{"compound": "Ni2RuCo2Si10", "space_group": "Imm2", "method": "GFN1-xTB (tight binding)", "compression modulus [GPa]": 126}
{"compound": "CdPSe3", "space_group": "R-3", "method": "rVV10", "compression modulus [GPa]": 30}
{"compound": "Ru4CoNiAl6", "space_group": "Cmmm", "method": "SevenNet-0 (machine-learned potential)", "compression modulus [GPa]": 169}
{"compound": "InGa2Sb3", "space_group": "Cm", "method": "DFT (PBE)", "remark": "doubtful: it relaxed to a cell whose proportions differ from the given one's by over 8%", "compression modulus [GPa]": 42}